* hydrogenated amorphous SiCN with 39 atomic percent hydrogen (simulated as Si₃₆N₂₂C₂₈H₅₄), reaction Si-C + HCl → Si-Cl + H-C of one molecule with one Si-C bond, at one 1.87 Å bond picked as typical, with the attacked Si bonded to 1 N and 3 C, and the leaving C to 2 H and 2 Si at angles of 105°, 113° and 117° to the bond, with the molecule beside it, before it reacts: r2SCAN+rVV10 (remark: the glass is a bond-switching model) Si–C distance for the scissile bond (attacked to departing atom) 1.87 angstrom, Si(attacked)–Cl(molecule) distance 5.47 angstrom, distance of the transferred hydrogen atom from the molecule's chlorine atom 1.29 angstrom, leaving C–transferred H separation 4.55 angstrom